Calculated properties

La₄In₂S (space group C2/m, monoclinic)
functional: r2SCAN meta-GGA
per-atom electron population of the occupied In(5p) states: 2.2
centre of gravity of the occupied In 5p states with respect to the Fermi energy: -1.13 eV
per-atom electron population of the occupied S(3p) states: 4.4
centre of gravity of the occupied S 3p states with respect to the Fermi energy: -4.44 eV

FrCu₂F₆ (space group I4₁/amd, tetragonal)
functional: r2SCAN meta-GGA
formation energy: -2.12 eV per atom